DFT results

According to DFT (r2SCAN), tetragonal Al2ZnGe (P4/mmm, no. 123) has a net magnetic moment of 0.0 μB per atom.
At the DFT (r2SCAN) level, orthorhombic Mo2TiSi6 (Fmmm, no. 69) shows a net magnetic moment of 0.0 μB per atom.
According to DFT (r2SCAN), orthorhombic Mn2LaNTe2 (Pmmn, no. 59) has a net magnetic moment of 0.0 μB per atom.
According to r2SCANh, hexagonal Ga2SrAs2O (P63mc, no. 186) has a net magnetic moment of 0.0 μB per atom.
According to DFT (r2SCAN), orthorhombic SnTi3Ba2O9 (Pmm2, no. 25) has a net magnetic moment of 0.0 μB per atom.
According to DFT (r2SCAN), rhombohedral ordered Zr0.75Ti0.25OS (R3, no. 146) has a net magnetic moment of 0.0 μB per atom.
According to DFT (r2SCAN), rhombohedral Mn6TeO12 (R-3, no. 148) has a net magnetic moment of 0.0 μB per atom.
According to r2SCAN+rVV10, triclinic ordered In2Zr0.5Ti0.5Se5 (P1, no. 1) has a net magnetic moment of 0.0 μB per atom.